Calculated properties

compound; space group; case; functional; remark; result
AlInLa₆Zn₄; I4/mmm; -; SevenNet-l3i5 (machine-learned potential); without LO-TO splitting; top optical phonon 180 cm-1
NNi₂Si₂Sr; I4/mmm; +3% [100] uniaxial strain; MACE-MPA-0 (machine-learned potential); -; volume 15.2 Å³/atom
MoSe₆SnW; Cm; constrained to the SnWMoS₆ lattice; rVV10; -; density of states within about 0.2 eV of the Fermi level 0.284 states/eV per atom
AuO; I4₁/a; -; DFT (PBEsol); -; "lowest optical phonon at the zone centre (negative if imaginary) 43.91 cm⁻¹; mean lattice thermal conductivity at 300 K 7.894 W/(m K); lattice thermal conductivity across the c axis at 300 K 7.454 W/(m K); lattice thermal conductivity along the c axis at 300 K 8.775 W/(m K); mean lattice thermal conductivity at 300 K with a single isotope of each element 7.904 W/(m K)"
CN₂OS₂; P2₁2₁2₁; at p = 4 GPa; r²SCAN+D3(BJ); without LO-TO splitting; top optical phonon 2228 cm-1
S₆TaZr₂; P3̄m1; -; rVV10; -; energy of formation -1.48 eV/atom
Ba₄LuO₁₀Y₃; Cm; -; r²SCAN+D3(BJ)-ATM; -; energy of formation -3.40 eV/atom
CrFeTa₂; Fm3̄m; ε_biax = +1% in the (001) plane; DFT (PBEsol); -; volume 14.2 Å³/atom
CuNbNi; I4mm; -; MACE-MPA-0 (machine-learned potential); -; volume 13.7 Å³/atom
ordered Mg₀.₅Zn₀.₅O; I4₁/amd; -; DFT (PBEsol); without LO-TO splitting; top optical phonon 493 cm-1
YNbSe4; C2/c; -1% biaxial strain in the (010) plane; PET-MAD-S 1.6 (machine-learned potential); -; "energy relative to the unstrained cell 2.055 meV/atom; mean in-plane stress, positive in tension -1.306 GPa"
MgV2I6; C2/m; -; r²SCAN+D3(BJ); doubtful; hole mass (harmonic mean over directions) 3.706 m_e
TiTaCr4; F-43m; -2% biaxial strain in the (110) plane; r2SCAN meta-GGA; without LO-TO splitting; top optical phonon 436 cm-1
Cl₃Cu; C2/m; -; DFT-LDA; not the ground state; net moment 0.46 μB/atom
HfNiPtZn; F4̄3m; ε_biax = +2% in the (111) plane; r2SCAN meta-GGA; -; volume 15.4 Å³/atom
scandium sesquitelluride (Sc₂Te₃); R3̄c; -; DFT (PBEsol); -; energy of formation -1.19 eV/atom
AlC₂CsO₄S₂; P1̄; -; HSE06 hybrid DFT; -; theoretical band gap 4.16 eV
AlBaGa₂Hg; I4̄m2; constrained to the BaZnGa₂Al lattice; DFT (PBEsol); -; density of states within about 0.2 eV of the Fermi level 0.272 states/eV per atom
AlN₆Sc₅; Pmmm; -; DFT (PBEsol); -; lowest optical phonon at the zone centre (negative if imaginary) 90.80 cm⁻¹
AuLuO₂; P6₃/mmc; -; r2SCAN meta-GGA; -; static permittivity 11.3
BiPTl₂; I4̄2d; -; HSE06 hybrid DFT; -; volume 33.4 Å³/atom
BeMgS₄Zn₂; R3m; -; PET-OMAD-S (machine-learned potential); without LO-TO splitting; top optical phonon 597 cm-1
magnesium gallium selenide (MgGa₂Se₄); P4̄2m; -; PET-OMat-S (machine-learned potential); -; bulk modulus 38 GPa
ordered Cd₀.₂Hg₀.₈Te; R3m; -; DFT (PBEsol); -; "lowest optical phonon at the zone centre (negative if imaginary) 16.45 cm⁻¹; mean lattice thermal conductivity at 300 K 1.703 W/(m K); lattice thermal conductivity across the c axis at 300 K 1.850 W/(m K); mean lattice thermal conductivity at 300 K with a single isotope of each element 1.712 W/(m K)"
Ag₃As₂K₃; R3̄m; -; r2SCAN meta-GGA; -; highest zone-centre vibration of the computed cell 236.9 cm⁻¹
AlCdInO₄; Imma; -; DFT (PBEsol); -; "shear modulus (Hill average) 59.21 GPa; Young's modulus (Hill average) 157.6 GPa; Poisson's ratio (Hill average) 0.331; longitudinal speed of sound in a polycrystal 6.124 km/s; transverse speed of sound in a polycrystal 3.078 km/s"
ordered Cs₀.₇₅Na₀.₂₅Au; Pm3̄m; -; B3PW91; -; theoretical smallest direct gap 1.974 eV
MoO₁₂Tl₆; R3̄; -; r2SCAN meta-GGA; without LO-TO splitting; top optical phonon 761 cm-1
Li₂Na₂P₂Sr; R3̄m; -; DFT-LDA; -; theoretical smallest direct gap 1.284 eV
AlFeO₆Sr₂; Fm3̄m; -; BEEF-vdW; not the ground state; energy of formation -2.40 eV/atom
Cd₂MgS₅Zn₂; Imm2; ε_biax = +0.5% in the (001) plane; HSE06 hybrid DFT; -; theoretical band gap 2.76 eV
KLaO₆Ti₂; C2/m; -; r2SCAN meta-GGA; -; "lowest optical phonon at the zone centre (negative if imaginary) 36.45 cm⁻¹; mean electronic relative permittivity 3.490; long-wavelength refractive index (mean over directions) 1.868"